DFT results

K7Rb3S5 in C2, #5; HSE; calculated smallest valence-to-conduction band separation at the same k-point 3.18 eV
ScLiSe2 in Cmmm, #65; r2SCAN+rVV10; magnetic moment per atom 0.00 μ_B/atom
In2Ba3As4 in C2/c, #15; r²SCAN; calculated bandgap 1.16 eV
TiMgSrO4 in Aem2, #39; r²SCAN; formation enthalpy -3.25 eV/atom